Computed values

| Compound | Space group | System | Theory | Result |
|---|---|---|---|---|
| Heusler MnFe2Si | - | beryllium substituting for iron, 25% Be doping | PBEsol | mean density of states in a window of roughly ±0.4 eV centred on E_F 0.774 states/eV per atom; total magnetic moment per cell 6.021 μ_B; highest spin magnetic moment among all atomic sites 2.331 μ_B |
| CaIn3 | P63/mmc | Hf substituting for Ca, 1 in 6 | OFR2 | mean density of states in a window of roughly ±0.4 eV centred on E_F 0.481 states/eV per atom |